Ge interstitial near the interface between HfO2/SiO2 and Si0.75Ge0.25(001) strained to Si, 2.3 Å into the amorphous SiO2 from interface 4, the lower (001) face of Si0.75Ge0.25 against SiO2, bonded to 3 O at charge +2, bonded to 1 H + 1 O + 1 Si at charge 0
functional: HSE06
remark: one site in one model
net spin moment (charge state +1): 1 μB
length of the Ge atom's shortest bond, to O (charge state +1): 1.873 Å
intrinsic atomic orbital (IAO) charge of the Ge atom (charge state +1): 0.54 e
largest Hirshfeld spin of one atom, on Ge (charge state +1): 0.55 μB

isolated slab with 3 metal-atom layers built from bulk P21/c ZrO2 in the (-111) orientation, H2O adsorbed on both faces, 4 per 44 Å² on each
functional: r2SCAN+rVV10
remark: the same calculation in HSE06 missed its lab check; some molecules are loosely bound and turn easily; sensitive to the arrangement of H; the k-mesh can miss a band edge
ionisation energy (from the bulk band edge, face with the higher vacuum level): 5.64 eV

reaction Ru(MeCp)2* + O* → Ru(cyclo[C(CH2)CHCHCHCH])(MeCp)* + OH* on Ru(0001) precovered with 7.5 O per nm², slab area 1.59 × 10⁻¹⁴ cm² per cell
functional: harmonic transition-state theory on rev-vdW-DF2
remark: this method missed its lab check on clean surfaces' barriers; may be too fast, as any rise to the separated fragments isn't counted
log10 of the forward rate constant in s⁻¹ (200 °C, per site at unit coverages): -3.4
log10 of the forward rate constant in s⁻¹ (300 °C, per site at unit coverages): -0.4
log10 of the forward rate constant in s⁻¹ (400 °C, per site at unit coverages): 1.6

amorphous indium-zinc oxide (2:1 In:Zn), O atom (bonded to 1 In and 3 Zn; 2.64 Å from the defect) at two interstitial H from a split H2 (charge 0; as one H on metal and a hydroxyl; the metals nearest to either H are Zn at 1.7 Å, In at 2.1 Å, In at 2.6 Å, In at 2.8 Å and In at 2.9 Å)
functional: r2SCAN
remark: not checked against measurements; a learned potential made the glass; with the core hole its sign may differ
initial-state O 1s binding-energy shift (relative to its element's mean in the defect-free film): -0.28 eV
initial-state O 1s binding-energy shift (relative to the same atom without the defect): -0.31 eV

ZB AlN containing 8.33% beryllium and 8.33% silicon (cation basis), σ = 0, single SQS configuration, Al40Be4Si4N48
functional: HSE06 on r2SCAN+rVV10 geometries
remark: this method missed its lab check
calculated band gap (counting any defect levels): 3.97 eV

unpassivated GaAs(110) surface, reaction ZnEt2 → ZnEt* + Et* (dissociative adsorption), slab model with a 1.35 nm² lateral cell
functional: r2SCAN+rVV10
remark: not checked against measurements
adsorption energy before reaction (negative if bound): -0.99 eV
reaction energy (from the separated reactants to the product): -1.58 eV

the reaction N2O* → NO* + N* on Ir(111) precovered with 3.1 acac per nm², 1.61 nm² cell, acac: acetylacetonate
functional: optB88-vdW//rev-vdW-DF2
remark: the same calculation in rev-vdW-DF2 missed its lab check on clean surfaces' barriers; the layer has a lower arrangement that the search missed; the barrier may be far too high, as the path may not begin at the reactant's lowest pose; the search may have missed a lower arrangement of the layer; the clean surface's cell may differ in width
energy of the transition state less that on the clean surface, both relative to the gas: 0.31 eV

Ti2AlC (space group P63/mmc), He migration by the interstitial mechanism
functional: r2SCAN
remark: not checked against measurements
migration barrier for diffusion in three dimensions (without zero-point energy): 3.98 eV
migration barrier for diffusion in three dimensions (with zero-point energy): 4.04 eV